Calculations on Ti₂Ta₆O₁₁ in P-3m1 with r²SCAN+U yield a bulk elastic modulus of 208 GPa.
With r2SCAN, we obtain for BeAlB₃O₇ in P-43m (temperature: 300) a r2SCAN Boltzmann-transport lattice thermal conductivity κl along the best-conducting direction at 300 K of 57.93 W m⁻¹ K⁻¹, an isotope-pure κph at T = 300 K, averaged over directions (BTE, r2SCAN) of 58.53 W m⁻¹ K⁻¹, a 4ph scattering rate Γ_4ph normalised by the total rate for heat-carrying modes at 300 K (BTE with r2SCAN force constants) of 1.1 %, a phonon mean free path at 50% cumulative lattice thermal conductivity at 300 K (BTE, r2SCAN) of 200.0 nm, an a-axis lattice thermal conductivity at 300 K (r2SCAN, phonon BTE) of 57.93 W m⁻¹ K⁻¹ and a BTE-calculated b-direction phonon thermal conductivity κph at 300 K in r2SCAN of 57.93 W m⁻¹ K⁻¹.
Calculations on YTaB₄(041) surface in Pbam with r2SCAN yield an electron work function of 3.90 eV.
Calculations on Zr2CI2 in R-3m with r²SCAN+D4 yield a bulk elastic modulus of 45 GPa.
Calculations on Hf₃Se₄ in P6₃/m with r2SCAN yield a density of 8.30 g cm⁻³, a signed distance to the hull of all other phases (positive above) of 43 meV/atom, a cohesive energy (E_coh) of 5.55 eV per atom and a density of states at the Fermi energy of 0.20 per eV per atom.
Calculations on CdZn₂Ge₃As₂P₄ in I-42d with HSE06 yield a computed VBM–CBM gap of 1.58 eV.
Calculations on Pd₃Au₂Cd in Cmmm with r2SCAN yield a net magnetization of 0.00 Bohr magnetons per atom.
With r2SCAN, we obtain for Li₂BeGeS₄ in Pna2₁ a shear modulus μ of 26 GPa and a modulus of elasticity in tension of 66 GPa.
Calculations on GaSnSbO₆ in P4₂nm (temperature: 300, bands: hse06, carriers: electrons, doping: 19) with perturbation theory (r²SCAN) yield an optical dielectric constant (AMSET input) of 4.1.
With r2SCAN, we obtain for Li₃CaHf₁₂N₁₆ in Im-3m a polarised reflectance contrast ΔR at 633 nm of 0 points, a ⟨ε2^inter⟩ (λ = 800–2500 nm) of 0.2, a volume-normalized absorption cross-section of a small spherical particle in water, averaged over λ = 700–1350 nm of 34.1 μm² per μm³ and a volume-normalized absorption cross-section of a small spherical particle in water, averaged over λ = 400–700 nm of 10.6 μm² per μm³.
With r2SCAN, we obtain for RaSn₃ in P6₃/mmc a net magnetization of 0.00 Bohr magnetons per atom.
With r²SCAN+U, we obtain for Cu₂Ta₄O₁₁(10-1) surface in C2/c a γ_surf of 1.01 J/m².